DFT results

orthorhombic Ba1 O1 Ti1 (Cmcm) by DFT (r2SCAN) => net magnetic moment 0.03 μB per atom
monoclinic B2 S3 (Cm) by hybrid DFT (HSE06) => calculated least direct gap 3.50 eV
CsGa3Te8Cl12 (P1), start: HSE06 by derived from G0W0@HSE06 => widening of HSE06's gap by G0W0 0.92 eV
Fe2AlCrO6 (Pna21) by r²SCAN+U => density 4.67 g/cm³, energy above competing phases 17 meV/atom
Mg3RuO5 (Cmme) by r²SCAN+U => density 4.44 g/cm³, energy above competing phases 13 meV/atom
hexagonal Fe1 Ni1 P1 (P-62m) by DFT (r2SCAN) => shear modulus 78 GPa, Young's modulus 203 GPa
trigonal Sn5 Te4 (P-31m) by r²SCAN+rVV10 => density 6.61 g/cm³, energy above competing phases 41 meV/atom, cohesive energy 3.25 eV/atom, states at Fermi level 0.44 per eV per atom
tetragonal Po1 Ti2 (P4/nmm) by DFT (r2SCAN) => net magnetic moment 0.00 μB per atom
orthorhombic Co5 Mo6 Si7 (Ama2) by DFT (r2SCAN) => net magnetic moment 0.00 μB per atom
cubic Mn1 Rh2 S4 (Fd-3m) by r²SCAN+rVV10 => calculated least direct gap 0.93 eV
MgSb2S4 (C2/m) by r²SCAN+rVV10 => bulk modulus 29 GPa
trigonal As4 Cl2 O12 Sr3(0001) surface (P-3) by r²SCAN+rVV10 => ionization potential 7.89 eV